| Crystal | Case | Theory | Remark | Net s spin on the atom (in its PAW sphere) [electrons] | Net p spin on the atom (in its PAW sphere) [electrons] |
|---|---|---|---|---|---|
| InGaZnO4 in the amorphous state | O atom (neighbours Ga at 1.88 Å (which has 4 O), Ga at 1.96 Å (4 O), In at 2.16 Å (6 O), In at 2.44 Å (4 O); 4.36 Å from the defect) at an O vacancy holding one H (charge 0; as H on metal; the missing O was bonded to 1 Ga and 2 Zn; nearest metals Ga at 1.7 Å, Zn at 2.1 Å, In at 2.6 Å, Zn at 3.0 Å and Zn at 3.4 Å) | HSE06 on r2SCAN geometries | a learned potential made the glass; this form is never the stable one in HSE06 | 0.010 | 0.051 |